Simulation summary

According to ωB97X-D3(BJ), gaseous Fe(CO)4(PMe3) (name: tetracarbonyl(trimethylphosphine)iron) has a minimum Fe–C distance between central atom and ligand of 1.781 Å, a longest centre–ligand distance r_max(Fe–C) of 1.797 Å, a Fe-P internuclear distance of 2.198 Å, a smallest angle between two Fe–C bonds at the same Fe atom of 93 °, a largest ∠C–Fe–C of 120 ° and a min ∠C-Fe-P of 87 °.